Simulation summary

Within r2SCAN+rVV10, manganese molybdenum sulfide (MnMoS4) (P-6m2) is found to have an energy offset ΔE to the next same-spin valence band of 0.09 eV.

Within r2SCAN+U, CoMgGe2O6 (P-1) is found to have an energy offset ΔE to the next same-spin valence band of 0.00 eV.

Within DFT (r2SCAN), lanthanum gadolinium sulfide (LaGdS3) (Pnma) is found to have an energy offset ΔE to the next same-spin valence band of 0.00 eV.

Within r2SCAN+U, Sr2CeUO6 (P21/c) is found to have an energy offset ΔE to the next same-spin valence band of 0.00 eV and an energy offset to the valence-band maximum of the other spin channel of 1.58 eV.

iron aluminum bromide (FeAlBr6) (Cm) was studied in r2SCAN+U+rVV10, where its energy offset ΔE to the next same-spin valence band equals 0.00 eV.

strontium scandium neptunium oxide (Sr2ScNpO6) (P2_1/c) was studied in DFT (r2SCAN), where its energy offset ΔE to the next same-spin valence band equals 0.00 eV.

copper titanium niobium oxide (Cu3Ti2Nb2O12) (C2/m) was studied in DFT (r2SCAN), where its energy offset ΔE to the next same-spin valence band equals 0.00 eV.

K2NiCO7P (P2_1/m) was studied in r2SCAN+U, where its energy offset ΔE to the next same-spin valence band equals 0.01 eV.